Computed values

[r2SCAN+D3(BJ)] SnMo3S5Te3 in P3m1: formation energy from the elements = -0.55 eV atom⁻¹
[r2SCAN] Pt5Ga in P-62m: formation energy from the elements = -0.22 eV atom⁻¹
[HSE06] LiTaF6 (lithium hexafluorotantalate) in Fm-3m: formation energy from the elements = -3.38 eV atom⁻¹
[LDA] CdPtH6 in R-3 (remark: doubtful: it includes the strain energy of another functional's geometry): formation energy from the elements = -0.05 eV atom⁻¹